DFT results

Calculations on Ag diffusion along the (10-11)[1-210] symmetric tilt grain boundary in hcp Ru with PBEsol (remark: the same calculation in r2SCAN missed its lab check) yield a ΔE_seg (reference: most stable solute site in bulk Ru, negative = segregation favored) of -0.30 eV.